Calculated properties

alpha-Al2O3 in R-3c, Mg on Al's site next to Zn on Al's site, in its lowest form at each charge / r2SCAN (remark: the supercell may bias an open shell's anisotropy; not checked against measurements) / lowest diagonal component of the elastic dipole tensor in its principal axes, for charge state +1 and a Fermi level at the valence band edge (positive if it swells the crystal) 9.9 eV / intermediate principal component of the defect elastic dipole in charge state +1, Fermi energy at the valence-band maximum, positive for a defect that expands the host 12.6 eV / P_1 in the +1 charge state for E_F = E_v (elastic dipole principal values ordered P_1 ≥ P_2 ≥ P_3, positive for dilatation of the crystal) 17.5 eV